DFT results

Crystal; Symmetry; Case; Method; Remark; Result
Au2WS4; P-42m, #111; +3% uniaxial strain along [110], other dimensions held; PBE+D3(BJ); -; calculated band gap Eg 0.81 eV
Mg4H7F; Amm2, #38; -1% uniaxial strain along [010]; GGA-PBEsol; -; "maximum first-shell bond length around hydrogen 1.966 Å; average lateral strain 0.101 %"
ZrCl; R-3m, #166; -; PBE+D2; doubtful; density of states N(E) averaged over approximately EF ± 0.2 eV 0.240 states/eV per atom
Sc4In3YN8; Pm, #6; +1.6% biaxial strain in the (001) plane, other dimensions held; GGA-PBEsol; -; "strain energy 8.594 meV per atom; direction-averaged in-plane stress σip (positive for tension) 7.148 GPa"
GaAlAs2; P3m1, #156; -1% biaxial strain in the (0001) plane; SevenNet-0+D3(BJ) (machine-learned potential); without LO-TO splitting; ω_max(Γ) 308 1/cm
Ti3Co5; Im-3m, #229; -; SevenNet-l3i5 (machine-learned potential); -; "longitudinal sound velocity vl (polycrystalline) 5.415 km s⁻¹; transverse sound velocity vt of the polycrystalline aggregate 2.294 km s⁻¹; Debye characteristic temperature from elastic data 334.7 K"
Bi2AlFeO6; R3, #146; -3% uniaxial strain along [0001]; WC; not the ground state; "maximum local spin moment 3.711 μB; strain energy 4.915 meV per atom; σ_uniaxial (tensile > 0) -4.574 GPa"
PdNi2; Immm, #71; -1% biaxial strain in the (010) plane; MEAM (force field); -; cell volume per atom 12.3 Å³ per atom
Ge3Sb4; P31c, #159; -; SevenNet-l3i5 (machine-learned potential); -; lowest zone-center optical phonon frequency (negative if imaginary) 19.39 1/cm
K5LiSe3; P-62m, #189; -; GGA-PBE; -; cell volume per atom 36.1 Å³ per atom
TaWC; P3m1, #156; on the lattice of HfWC; GGA-PBEsol; -; Debye characteristic temperature from elastic data 413.8 K
LaHF; F-43m, #216; at 12 GPa; PW91+U; -; cell volume per atom 14.3 Å³ per atom
TlSe; P63/mmc, #194; -; GGA-PBEsol; -; "density of states N(E) averaged over approximately EF ± 0.2 eV 0.512 states/eV per atom; average Fermi velocity 5.626 10⁵ m/s"
Te3MoO12; R-3; -0.5% biaxial strain in the (0001) plane; GGA-PBE; -; electron effective mass 0.63 m_0
Na2TaNbO6; P4mm, #99; -; PBE0@PBE; -; calculated minimum vertical band gap 5.113 eV
Hf3Si3N8; R-3m, #166; -; PET-MAD-S 1.6+D3(BJ) (machine-learned potential); without LO-TO splitting; ω_max(Γ) 922 1/cm